DFT results

Cu2In2MnO6Zn (Pm), element: Mn; PBEsol+U+V; mean U by linear response 6.71 eV; mean V to the ligands by linear response 1.06 eV; d share of the valence-band top by PBEsol+U+V 70 %
FeLaMoO6Sr (P2_1/m), element: Mo; PBEsol+U+V; mean U by linear response 4.59 eV; mean V to the ligands by linear response 1.09 eV; d share of the valence-band top by PBEsol+U+V 49 %
BeCuO2 (P4_2/mmc), element: Cu; PBEsol+U+V; mean U by linear response 9.18 eV; mean V to the ligands by linear response 0.98 eV; d share of the valence-band top by PBEsol+U+V 11 %
Fe21Ti9O40 (P1), element: Fe; PBEsol+U+V; mean U by linear response 7.04 eV; mean V to the ligands by linear response 0.84 eV; d share of the valence-band top by PBEsol+U+V 20 %
LiAgFeNbO5 (C2), element: Fe; PBEsol+U+V; mean U by linear response 6.52 eV; mean V to the ligands by linear response 1.43 eV; d share of the valence-band top by PBEsol+U+V 55 %